Simulation summary

Q: What does HSE06 on r2SCAN geometries give for an In atom (bonded to 4 O; to 5 O without the defect; 2.23 Å from the defect) at an O vacancy (charge +2; the missing O was bonded to 1 In and 3 Zn; nearest metals In at 2.2 Å, Zn at 2.3 Å, Zn at 2.4 Å, Zn at 2.5 Å and Ga at 3.6 Å) in amorphous InGaZnO4 with a low mass density of 5.24 g cm⁻³ (remark: such values missed their lab check, which had only other elements; a learned potential made the glass; includes a lasting rearrangement of the glass)?
A: The quadrupole coupling constant C_Q of ¹¹⁵In is 188 MHz.